First-principles data

Within r2SCAN+rVV10, AsBiTl₂ (No. 122) is found to have a heat of formation of 0.16 eV/atom. Within r2SCAN+rVV10, averaged at 300 K, AuBiO₈W₂ (No. 12) is found to have a direction-averaged hole mass of 2.51 m_0. Ga₅Ir₃ (No. 118) was studied in r²SCAN, where its theoretical band-gap energy equals 0.00 eV. Al₂Mg₂S₂Se₃ (No. 164) was studied in r2SCAN+rVV10, where its heat of formation equals -1.32 eV/atom. Within r²SCAN, an Au₂Ba₃(112̄0) slab (No. 148) (remark: perhaps lowered by a distortion) is found to have a surface energy σ of 0.39 J m-2. a CuRhZr₄(001) slab (No. 123) (slab: large) was studied in r²SCAN, where its ΔE_H* (r2SCAN) equals -0.741 eV. NaTe₄Y (No. 125) was studied in r2SCAN+rVV10, where its ρ equals 5.65 g/cc, its ΔE vs. competing phases equals 29 meV per atom and its cohesive energy per atom equals 3.59 eV/atom. B₆Ba₃O₁₆Si₂ (No. 2) was studied in r2SCAN+rVV10, where its ρ equals 4.29 g/cc, its ΔE vs. competing phases equals -18 meV per atom and its cohesive energy per atom equals 6.71 eV/atom.